Simulation summary

Crystal  Symmetry  Method  Result
SrLa2Se2F4  I4/mmm  SevenNet-0+D3(BJ) (machine-learned potential)  elastic constant C44 28.61 GPa; Poisson's ratio (Hill average) 0.292; longitudinal speed of sound in a polycrystal 4.251 km/s; transverse speed of sound in a polycrystal 2.305 km/s; elastic Debye temperature 287.8 K
Fe3VZr2  No. 166  MACE-MPA-0 (machine-learned potential)  elastic constant C44 32.84 GPa; Poisson's ratio (Hill average) 0.352; longitudinal speed of sound in a polycrystal 5.688 km/s; transverse speed of sound in a polycrystal 2.721 km/s; elastic Debye temperature 369.4 K
SrHN  No. 107  PET-OMAD-S (machine-learned potential)  elastic constant C44 9.96 GPa; Poisson's ratio (Hill average) 0.313
Sn4CdS5  No. 166  MACE-MPA-0 (machine-learned potential)  elastic constant C44 26.82 GPa; Poisson's ratio (Hill average) 0.364; longitudinal speed of sound in a polycrystal 4.093 km/s; transverse speed of sound in a polycrystal 1.893 km/s; elastic Debye temperature 219.4 K
CuAg9  No. 123  PET-OMat-S (machine-learned potential)  elastic constant C44 37.67 GPa; Poisson's ratio (Hill average) 0.386; longitudinal speed of sound in a polycrystal 3.460 km/s; transverse speed of sound in a polycrystal 1.489 km/s; elastic Debye temperature 193.9 K
Ag2MgGeS4  No. 111  PET-OMat-S (machine-learned potential)  elastic constant C44 24.83 GPa; Poisson's ratio (Hill average) 0.349; longitudinal speed of sound in a polycrystal 4.433 km/s; transverse speed of sound in a polycrystal 2.135 km/s; elastic Debye temperature 251.7 K
PdNi7Si4  No. 121  PET-OMat-S (machine-learned potential)  elastic constant C44 60.13 GPa; Poisson's ratio (Hill average) 0.374; longitudinal speed of sound in a polycrystal 5.685 km/s; transverse speed of sound in a polycrystal 2.547 km/s; elastic Debye temperature 365.1 K
Co2RuV  No. 123  MACE-MPA-0 (machine-learned potential)  elastic constant C44 168.5 GPa; Poisson's ratio (Hill average) 0.286; longitudinal speed of sound in a polycrystal 6.595 km/s; transverse speed of sound in a polycrystal 3.610 km/s; elastic Debye temperature 524.5 K
Cu2YCaGe2  No. 164  PET-OMat-S (machine-learned potential)  elastic constant C44 41.80 GPa; Poisson's ratio (Hill average) 0.251; longitudinal speed of sound in a polycrystal 4.601 km/s; transverse speed of sound in a polycrystal 2.653 km/s; elastic Debye temperature 324.0 K
ordered Ga0.2In0.8N  No. 87  SevenNet-l3i5 (machine-learned potential)  elastic constant C44 99.58 GPa; Poisson's ratio (Hill average) 0.276; longitudinal speed of sound in a polycrystal 6.004 km/s; transverse speed of sound in a polycrystal 3.342 km/s; elastic Debye temperature 478.5 K
Ru2YMg2  No. 139  SevenNet-0 (machine-learned potential)  elastic constant C44 31.59 GPa; Poisson's ratio (Hill average) 0.389
Zn3Hg2Be2Te7  No. 160  PET-OMat-S (machine-learned potential)  elastic constant C44 15.70 GPa; Poisson's ratio (Hill average) 0.309; longitudinal speed of sound in a polycrystal 3.319 km/s; transverse speed of sound in a polycrystal 1.746 km/s; elastic Debye temperature 188.2 K